DFT results

RPBE run on CdS in F-43m, in tension along [111], other stresses relaxed finished: Cauchy stress at 13.8% tensile strain = 6.62 GPa, Cauchy stress at 15% tensile strain = 6.12 GPa
r²SCAN run on Si2N2O in Cmc21, sinoite structure, axes c < b < a, in tension along [100], other stresses relaxed finished: Cauchy stress at 1% tensile strain = 2.96 GPa, Cauchy stress at 2.5% tensile strain = 7.45 GPa, Cauchy stress at 5% tensile strain = 15.0 GPa, Cauchy stress at 7.5% tensile strain = 22.5 GPa, Cauchy stress at 10% tensile strain = 29.9 GPa, Cauchy stress at 12.5% tensile strain = 37.0 GPa